Simulation summary

With PBEsol+DMFT, we obtain for ilmenite-type NaMnCl$_3$ a maximum PM-phase persistent d-shell moment of 4.876 Bohr magnetons and a largest instantaneous d-shell moment m$_{inst}$ of 4.888 Bohr magnetons. Calculations on a zinc dopant on a gallium site in Ga$_2$SiS (I$\bar{4}$2d, No. 122) (sublattice concentration 1/20) with DFT-r2SCAN yield a net spin magnetisation per cell of 1 Bohr magnetons and a maximum site-projected spin moment of 0.133 Bohr magnetons. Calculations on the (001) surface of Ni-Cu compound NiCu$_6$ (C2/m, No. 12) (7.5-Å-thick slab) with DFT-r2SCAN (remark: doubtful: it includes the strain energy of another functional's geometry) yield an E$_{surf}$ of 1.87 J/m^2. With WC, we obtain for P substituting for N (site 1 of 6) in Hf3Zr2TaN6 (P3m1) (16.7% P) a mean density of states in a window of roughly ±0.4 eV centred on E$_F$ of 0.321 states/eV per atom.